- amorphous In-Ga-Zn-O (In:Ga:Zn = 4:2:3), random O atom, without defects: r2SCAN with a full core hole (remark: such values missed their lab check; a learned potential made the glass) O K-edge XAS centroid (528–548 eV, 1 eV broadening, calibrated to the measured ZnO peak), averaged over the 3 sites bonded to 2 In and 2 Zn 538.56 eV, O K-edge XAS centroid (528–548 eV, 1 eV broadening, calibrated to the measured ZnO peak), averaged over the 5 sites bonded to 3 In and 1 Zn 538.41 eV, O K-edge XAS centroid (528–548 eV, 1 eV broadening, calibrated to the measured ZnO peak), averaged over the 7 sites bonded to 1 In and 2 Ga 538.62 eV, O K-edge XAS centroid (528–548 eV, 1 eV broadening, calibrated to the measured ZnO peak, averaged over the 9 O sites bonded to 1 In, 1 Ga and 1 Zn) 538.51 eV
- amorphous In-Ga-Zn-O (In:Ga:Zn = 5:1:6), random O atom, without defects: r2SCAN with a full core hole (remark: such values missed their lab check; a learned potential made the glass) mean O K-edge centroid energy for 56 sites (528–548 eV window, 1 eV broadening, calibrated against the experimental ZnO peak) 538.40 eV, centre of gravity of the oxygen K-edge X-ray absorption from 528 to 548 eV, with 1 eV broadening and the energy scale set by the measured ZnO peak, smallest of 56 site values 537.92 eV, O K-edge absorption centroid (528–548 eV, 1 eV broadening, calibrated to the measured ZnO peak, maximum over 56 sites) 538.84 eV, 1σ(E_centroid) for O K-edge XAS over 56 sites 0.23 eV, O K-edge XAS centroid (528–548 eV, 1 eV broadening, calibrated to the measured ZnO peak), averaged over the 3 sites bonded to 2 In and 1 Zn 538.40 eV, O K-edge XAS centroid (528–548 eV, 1 eV broadening, calibrated to the measured ZnO peak), averaged over the 11 sites bonded to 2 In and 2 Zn 538.31 eV